DFT results

According to r²SCAN on r²SCAN+rVV10 geometries, the reaction La-O + H2O → La-OH + H-O of one molecule with one La-O bond in amorphous La2Si2O7 (lowest found in a search over such bonds) (remark: the same calculation in r2SCAN+rVV10 missed its lab check on reaction energies; a learned potential made the glass; the search is unsure in glasses with a metal; the attacked bond doesn't fully break) has a reaction energy (from the free gas and the empty glass, negative if favourable) of -1.67 eV.
According to HSE06//r²SCAN+rVV10, the reaction HCl(g) → HCl(surface, split or whole) on 4H-SiC(0001), with one H on each top Si atom, after adsorbing 2.0 HCl per nm² (surface area of 0.98 nm² per cell) (remark: r2SCAN+rVV10 missed its lab check on metals; a rebuilt layer, which a real surface needn't reach; on the hexagonally stacked one of this polytype's two terraces) has a mean reaction energy (from zero up to this coverage) of -0.35 eV and a mean reaction energy (from 1.0 per nm² up to this coverage) of -1.36 eV.
According to LAK ΔSCF on r²SCAN geometries, an O atom (bonded to 1 Ti at 1.96 Å and 2 Hf at 2.09 to 2.24 Å; 2.3 Å from the defect's centre; 2.1 Å into the amorphous HfO2 from the electrode's outer plane) at an O vacancy (2.1 Å into the amorphous HfO2 from the electrode's outer plane) in a stack of TiN(001)–amorphous HfO2–TiN(001) junction with O added at an areal density of 5.2 nm⁻² (remark: atoms' shifts narrowly missed their lab check; one small model of the interface; the stack has a lower, rebuilt form) has a core-level O 1s binding-energy shift (relative to the same atom without the defect) of 0.43 eV.
According to r²SCAN-D4//ωB97X-D3(BJ), the gas-phase dissociative electron attachment e⁻ + Ru(Me-amd)2(CO) → Ru(Me-amd)(CO)⁻ + Me-amd (Me-amd: N,N'-dimethylacetamidinato) (remark: not checked against measurements) has a thermochemical threshold energy at 0 K of 2.44 eV.
At the r2SCAN level, barium incorporated on the zirconium sublattice (Ba_Zr) in polar orthorhombic zirconium dioxide (remark: this charge state isn't settled) shows a local moment on the Ba atom (charge +1, in its PAW sphere) of 0.02 μB.
At the transition-state theory on r²SCAN+rVV10 level, tetrakis(ethylmethylamido)hafnium adsorbed on a full inhibitor layer of butanal (bound by butanal → C4H7O* + ½ H2; 3.8 per nm²), less one molecule per cell, on pristine Ru(0001) (lateral cell area 1.57 nm², under 10 Pa of gas) (remark: not checked against measurements; with estimated vibrations) shows a log10 of the equilibrium fractional coverage by the intact molecule, ignoring reactions (250 °C) of -5.8.
According to PBEsol on rescaled r²SCAN geometries, the Mn_Al–Mn_Al defect pair in aluminum (Fm-3m, #225) (supercell, N_sites = 108) (remark: the same calculation in r2SCAN missed its lab check on indium's pairs in Cu and Ag; takes r2SCAN's k-mesh correction, which is too large for this functional; may not be converged with the k-mesh) has a binding energy (of the most stable configuration found, positive if they attract) of 0.081 eV.
At the a collision-limit estimate on r²SCAN-D4//PBE0-D3(BJ) level, the gas-phase reaction ZrPh(NMe2)3 → Zr(NMe2)3 + Ph (remark: not checked against measurements) shows a log10 of an upper bound on the high-pressure rate constant in s⁻¹ (200 °C) of -17.2, a log10 of an upper bound on the high-pressure rate constant in s⁻¹ (300 °C) of -10.8 and a log10 of an upper bound on the high-pressure rate constant in s⁻¹ (400 °C) of -6.4.
According to HSE06 on r²SCAN geometries, an O atom (bonded to 2 In and 1 Ga; to 2 In, 1 Ga and 1 Zn without the defect; 3.93 Å from the defect) at interstitial H (charge -1; as a hydroxyl; nearest metals Ga at 2.3 Å, In at 2.4 Å, Ga at 2.4 Å, Ga at 2.6 Å and In at 3.0 Å) in amorphous InGaZnO4 (remark: such values missed their lab check; a learned potential made the glass; metals trap two of the electrons, and in HSE06 such forms are almost never as stable as charge +1; includes a lasting rearrangement of the glass) has a quadrupole coupling C_Q of ¹⁷O of 5.03 MHz.
At the PBEsol level, Mg-Si co-doped wurtzite AlN with 4.17% Mg and 4.17% Si on the cation sites (unstressed, one Al44Mg2Si2N48 SQS, uniform polarity inversion across the flat-layer hexagonal state) (remark: not checked against measurements) shows a switching barrier of 198.8 meV per formula unit, an energy of the reversed state relative to the start, with the dopants left in place of 0.9 meV per formula unit and a spontaneous polarization (half the charge switched along c) of 133.9 μC/cm².
At the RPBE level, silica (P3121, #152) (α-quartz phase, (11-20) biaxial tension with equal in-plane strains, zero out-of-plane normal stress) shows a mean in-plane true stress (at 8% biaxial strain) of 14.9 GPa, a mean in-plane true stress (at 10% biaxial strain) of 18.7 GPa, a mean in-plane true stress (at 12% biaxial strain) of 22.2 GPa, a mean in-plane true stress (at 14% biaxial strain) of 25.5 GPa, a mean in-plane true stress (at 16% biaxial strain) of 28.6 GPa and a mean in-plane true stress (at 18% biaxial strain) of 31.4 GPa.
According to rev-vdW-DF2//r²SCAN+rVV10, MoO2Br2 adsorbed on a full inhibitor layer of (dimethylamino)trimethylsilane (bound by SiMe3(NMe2) + H* → SiC3H9* + C2H7N; 2.7 per nm²), less one molecule per cell, on amorphous Al2O3 with 7.2 OH per nm² (1.11 nm² cell) (remark: not checked against measurements; one patch of a glass that a learned potential made; the slab has a lower form) has a molecular adsorption energy (negative if bound) of -1.22 eV.
According to optB88-vdW//rev-vdW-DF2, the reaction HCl* + O* → OH* + Cl* on Al-terminated θ-CuAl2(001) (remark: the same calculation in rev-vdW-DF2 missed its lab check; no saddle, as the path falls straight to the products; the top lies below the separated reactants or products) has an energy of the proposed path's top above the separately adsorbed reactants of -0.10 eV.
According to r2SCAN, Co on C's site in C (Fd-3m) has a unpaired electrons (charge +1) of 0.0, a unpaired electrons (charge 0) of 1, a unpaired electrons (charge -2) of 3, a local moment on the Co atom (charge 0, in its PAW sphere) of 0.55 μB and a local moment on the Co atom (charge -2, in its PAW sphere) of 1.79 μB.
At the RPBE on rescaled rev-vdW-DF2 geometries level, a single C-for-Ni substitution in the outermost atomic layer of the Ni-terminated (100) facet of δ-Ni2Si (cell edges b₀ < a₀ < c₀, C sits off the site in the optimized structure) (remark: the same calculation in rev-vdW-DF2 missed its lab check on pure metals) shows a segregation energy (from the like site 4.4 Å deep, negative if this site is favored) of -1.54 eV.
At the rev-vdW-DF2 level, the reaction MoO2Br* → MoOBr* + O* on Si-terminated Mo3Si(110) shows a Mo-O distance in the transition state (breaking bond) of 2.67 Å, a magnitude of the transition state's imaginary frequency (rigid slab) of 207 cm-1, a net Bader charge on the adsorbate in the transition state of -2.08 e and a zero-point correction to the forward barrier of -0.02 eV.
According to r²SCAN + transition-state theory with a kT/h prefactor, threefold-coordinated Si atom bonded to two Si and one O, close to the interface of HfO2/SiO2 on Si(001) (0.5 Å into the Si from interface 4, the lower (001) face of Si against SiO2, total charge -1, reaction: Si-H + H in a bond of the channel → bare Si + H2) (remark: one path at one site in one model; the bonds that change differ from those named; the products have a lower arrangement; the same calculation in HSE06 missed its lab check) has a log10 of the zero-point-corrected reverse rate per second (at 125 °C) of 5.9 and a log10 of the zero-point-corrected reverse rate per second (at 400 °C) of 9.0.
According to HSE06-D3//r²SCAN+rVV10, H2O on a suspended single layer of WS2 (adsorbed as the whole molecule, 0.72 per square nanometre) (remark: not checked against measurements) has an adsorption energy (negative if bound) of -0.17 eV.
According to HSE06, an O vacancy with added F near the interface of Al2O3 on Al0.25Ga0.75N(0001) (0.8 Å into the amorphous Al2O3 from interface 1, the Ga face, (0001), of Al0.25Ga0.75N against Al2O3) (remark: one site in one model; not checked against measurements) has a binding energy (positive if bound) relative to a free F atom (charge +1 before and after) of 6.41 eV and a binding energy (positive if bound) relative to a free F atom (Fermi level at the CBM of Al0.25Ga0.75N) of 5.01 eV.
According to r²SCAN on r²SCAN+rVV10 geometries, a surface Mg atom (bonded to 5 O, and to O of the adsorbate; 0.1 Å above the adsorbate-free surface's top heavy atom) beside intact adsorbed acetic acid on clean (100)-oriented MgO surface (coverage 0.71 × 10¹⁴ cm⁻²) (remark: at best metastable, as a reacted form is lower) has a Bader charge of Mg (ground state) of 1.69 e and a Bader charge of Mg (with the core hole, counting its charge) of 2.30 e.
At the r²SCAN+rVV10 level, the band of the umbrella of SiH3 bonded to Si (2 modes per cell) at the reacting site after the step Si2H6(g) → SiH3* + SiH3* (at the two atoms of one dimer (bare Si and bare Si)) on otherwise H-terminated Si0.25Ge0.75(001)-(2×1) (in-plane cell area of 2.5 nm²) (remark: not checked against measurements; this method's intensities are noisy on Si and Ge, and weak ones by twofold or more; the product may have lower forms) shows an infrared intensity (per cell, field normal to the surface) of 210 km/mol.
According to r2SCAN, a phosphorus interstitial (P_i) in gallium phosphide (charge state +1) has a Bader charge of P (one atom 0.0 Å from the defect's centre) of -0.29 e, a Bader charge of P (mean over 2 atoms 2.2 Å from the defect's centre) of -0.58 e, a Bader charge of Ga (one atom 2.2 Å from the defect's centre) of 0.72 e, a Bader charge of Ga (mean over 2 atoms 2.9 Å from the defect's centre) of 0.82 e, a Bader charge of Ga (one atom 3.2 Å from the defect's centre) of 0.83 e and a Bader charge of P (one atom 3.2 Å from the defect's centre) of -0.78 e.
At the r²SCAN-D4//ωB97X-D3(BJ) level, the gas-phase dissociative electron attachment e⁻ + Si(CH2tBu)F3 → SiF3 + CH2tBu⁻ (remark: not checked against measurements) shows a thermochemical threshold energy at 0 K of 3.95 eV.
At the ωB97M-V/SMD//B3LYP-D4 level, aqueous Si(NH2)2(OH)-N(SiH3)2 (before any attack on the bond shown by the dash) shows a Si-N Wiberg bond order (bond to the leaving group) of 0.70, an intrinsic atomic orbital charge on the central Si of 1.79 e, an intrinsic atomic orbital charge on the leaving N of -1.34 e, a HOMO energy of -9.498 eV and a LUMO energy (may be a diffuse state) of 0.801 eV.
At the ωB97M-V/C-PCM//B3LYP-D4 level, the formation of SiH2F(OH) and AsH3 from HF and SiH2(OH)(AsH2) in aqueous solution (purely implicit solvation in pure water, undissociated molecules at 1 M) (remark: checked against only a few measurements) shows a Gibbs energy of reaction at 25 °C of -118.5 kJ/mol.
At the HSE06+D3(BJ) level, an S vacancy near the interface of amorphous Al2O3 on monolayer MoS2 (1.5 Å into the monolayer MoS2 from interface 1, total charge 0, reaction: the S vacancy + H2 → 2 H on its cations) (remark: one path at one site in one model; not checked against measurements) shows an energy of the initial state relative to the neutral site alone and H2 in the gas of -0.03 eV and an energy of the final state relative to the neutral site alone and H2 in the gas of -0.54 eV.
According to PBE0-D3(BJ)//ωB97X-D3(BJ), the gas-phase ion-pair formation e⁻ + Rh(C5Me5)(C2H4) → Rh(C5Me5)⁻ + C2H4⁺ + e⁻ (remark: not checked against measurements) has a thermochemical threshold energy at 0 K of 11.71 eV.
According to r2SCAN, regular Ga-O bonding site near the all-amorphous interface of HfO2 on InGaZnO4 (1.4 Å into the amorphous InGaZnO4 from interface 1, total charge 0, reaction: among the atoms of Ga-O + H2, a step that breaks Ga-H, Ga-H and O-H and forms Ga-H, Ga-H and O-H) (remark: one path at one site in one model; not checked against measurements) has an energy of the initial state relative to the neutral site alone and H2 in the gas of 1.03 eV and an energy of the final state relative to the neutral site alone and H2 in the gas of 0.62 eV.
At the ωB97M-V//r²SCAN+rVV10 level, the reaction Ni* + 2 Cl* + DME(g) → Ni vacancy + NiCl2(DME)(g) (DME = 1,2-dimethoxyethane) at a top Ni atom (originally bonded to 5 Cl) on (10-14) NiCl2 surface (surface area of 1.44 nm² per cell) (remark: not checked against measurements) shows an overall reaction energy per atom removed of 1.94 eV.
According to scalar-relativistic CCSD(T), an isolated pair of neutral He and Ru atoms (lowest electronic state found, relative to the separate atoms) (remark: not checked against measurements) has an interaction energy (0.35 Å apart) of 554.5 eV, an interaction energy (0.4 Å apart) of 394.2 eV, an interaction energy (0.45 Å apart) of 283.7 eV, an interaction energy (0.5 Å apart) of 207.1 eV, an interaction energy (0.6 Å apart) of 115.1 eV and an interaction energy (0.7 Å apart) of 67.25 eV.
At the r²SCAN+rVV10 level, an unsupported 4-cation-layer (010) slab cleaved from ferroelectric o-HfO2 (Pca21) (c as the polar axis, unpassivated) (remark: not checked against measurements) shows an energy of the crystal that it was cut from relative to the bulk monoclinic (P21/c) phase of 44.8 meV per cation.
At the r²SCAN+rVV10 level, AlMe3 adsorbed on fluorinated rutile GeO2(110), with 5.6 terminal F and 5.6 bridging F per nm² (coverage 0.93 per nm², reacted: split into AlCH3 (on F and O) and C2H6 (unbound), 2 Al-C bonds opened and 1 C-C bond formed) (remark: electrons probably enter the slab's conduction band, so it's sensitive to the cell and method) shows a net Bader charge on the adsorbate's original atoms of 1.82 e and a vacuum level shift on adsorption of -2.01 eV.